r²SCAN+rVV10 run on LiBaSb (P63/mmc) finished: density = 4.66 g cm⁻³, decomposition energy (negative if stable) = -69 meV atom⁻¹, cohesive energy Ec = 3.36 eV/atom
r²SCAN run on ScFeSi (Pnma) finished: density = 4.62 g cm⁻³, decomposition energy (negative if stable) = -5 meV atom⁻¹, cohesive energy Ec = 5.06 eV/atom, density of states at the Fermi level = 0.62 per eV per atom
r²SCAN+rVV10 run on CsPd2P2 (I4/mmm) finished: density = 5.73 g cm⁻³, decomposition energy (negative if stable) = 65 meV atom⁻¹, cohesive energy Ec = 3.87 eV/atom, density of states at the Fermi level = 0.43 per eV per atom
r²SCAN+rVV10 run on CrTeBr (Pmmn) finished: density = 5.44 g cm⁻³, decomposition energy (negative if stable) = 27 meV atom⁻¹, cohesive energy Ec = 3.29 eV/atom, density of states at the Fermi level = 0.17 per eV per atom
r²SCAN+rVV10 run on TiGe3O8 (P-4m2) finished: density = 4.50 g cm⁻³, decomposition energy (negative if stable) = 269 meV atom⁻¹, cohesive energy Ec = 5.33 eV/atom
r²SCAN run on Ta3BeB5 (R32) finished: density = 11.99 g cm⁻³, decomposition energy (negative if stable) = 19 meV atom⁻¹, cohesive energy Ec = 7.24 eV/atom, density of states at the Fermi level = 0.20 per eV per atom
r²SCAN run on marcasite FeS2 finished: density = 4.93 g cm⁻³, decomposition energy (negative if stable) = -94 meV atom⁻¹, cohesive energy Ec = 4.04 eV/atom; vs experiment: density = 4.9 g/cm³ (marcasite, specific gravity), cohesive energy = 3.92 eV per atom (marcasite)
r²SCAN run on CaSbO2I (Cmmm) finished: density = 5.15 g cm⁻³, decomposition energy (negative if stable) = 17 meV atom⁻¹, cohesive energy Ec = 4.32 eV/atom